Calculated properties

Formula & Space group & System & Theory & Result \\
\hline
HgZnS₂(010) surface & Pmc2₁, No. 26 & 20.7 Å slab & hybrid DFT (HSE06) & average distance from each atom to its closest neighbor 2.394 Å; geometric slab thickness excluding atomic radii 18.71 Å; shortest nearest-neighbor distance 2.348 Å \\
NiO₂ & P6₃mc, No. 186 & atomically thin sheet, 4-layer stack & HSE06+D3 & average distance from each atom to its closest neighbor 1.846 Å; thickness excluding van der Waals radii 15.64 Å; mean spacing of neighbouring layers 4.592 Å \\
Hf₆ZnSn₂(101̄0) surface & P6̄2m, No. 189 & 6.6 Å slab & DFT (r2SCAN) & average distance from each atom to its closest neighbor 2.806 Å; geometric slab thickness excluding atomic radii 4.734 Å; shortest nearest-neighbor distance 2.634 Å \\
CsKC₂(010) surface & Pnma, No. 62 & 11.7 Å slab & hybrid DFT (HSE06) & average distance from each atom to its closest neighbor 2.143 Å; geometric slab thickness excluding atomic radii 8.979 Å; shortest nearest-neighbor distance 1.256 Å \\
tetrataenite (FeNi) & - & (110) facet, 3.5 Å slab & DFT (PBEsol) & average distance from each atom to its closest neighbor 2.392 Å; geometric slab thickness excluding atomic radii 1.687 Å; shortest nearest-neighbor distance 2.373 Å \\
SrCu3 & - & (11-20) film, about 10 Å thick, with Zn for the outermost Cu & DFT (PBEsol) & average distance from each atom to its closest neighbor 2.584 Å; thickness excluding van der Waals radii 8.611 Å; first-neighbor distance from a substitutional site to the film's host atoms 2.448 Å \\
Ti₄N₅(100) surface & I4/m, No. 87 & 6.6 Å slab & DFT (r2SCAN) & average distance from each atom to its closest neighbor 1.912 Å; geometric slab thickness excluding atomic radii 5.989 Å; shortest nearest-neighbor distance 1.842 Å \\
Pd8Au2Te & C2/m & (110) surface, 7.8 Å film & DFT (r2SCAN) & average distance from each atom to its closest neighbor 2.702 Å; geometric slab thickness excluding atomic radii 7.179 Å; shortest nearest-neighbor distance 2.583 Å \\
Tl₂PtCl₆(111) surface & Fm3̄m, No. 225 & 11.2 Å slab & hybrid DFT (HSE06) & average distance from each atom to its closest neighbor 2.550 Å; geometric slab thickness excluding atomic radii 8.466 Å; shortest nearest-neighbor distance 2.315 Å \\
CdSn₄Se₅(001) surface & I4/mmm, No. 139 & 14.7 Å slab & DFT (r2SCAN) & average distance from each atom to its closest neighbor 2.870 Å; geometric slab thickness excluding atomic radii 11.67 Å; shortest nearest-neighbor distance 2.840 Å \\
TaNb2W2Mo & - & (100) film, about 10 Å thick (on the ordered crystal's own axes), with Co for the outermost Mo & DFT (PBEsol) & average distance from each atom to its closest neighbor 2.642 Å; thickness excluding van der Waals radii 7.852 Å; first-neighbor distance from a substitutional site to the film's host atoms 2.497 Å \\
CaMgLa₂(110) surface & P4mm, No. 99 & 13.0 Å slab & DFT (r2SCAN) & average distance from each atom to its closest neighbor 3.420 Å; geometric slab thickness excluding atomic radii 10.71 Å; shortest nearest-neighbor distance 3.337 Å \\